DFT results

crystal & space group & system & functional & calculated E$_{g}$ [eV] \\
\hline
Cu1 Fr5 O2 Se1 & P4/mmm & - & HSE06 hybrid DFT & 1.51 \\
NbPt2 & Fd-3m & on the lattice of NbCo2 & HSE12 & 0.00 \\
Pb3 Rh4 Si1 Y4 & I4mm & - & r2SCAN meta-GGA & 0.00 \\
Cu2 In1 & Cmcm & +1% (001) biaxial strain & WC & 0.00 \\
As1 I6 Li2 Tl1 & R$\bar{3}$ & +1% strain applied along the [0001] axis & r2SCAN+SOC & 1.80 \\
MoNi2 & Cmcm & on the lattice of MoRh2 & HISS+SOC & 0.00 \\
ordered CaZn$_{0.5}$Cd$_{0.5}$Si & C2/m & - & optB88-vdW & 0.00 \\
Al1 As2 B5 Sb4 & P3m1 & - & HSE06 hybrid DFT & 0.00 \\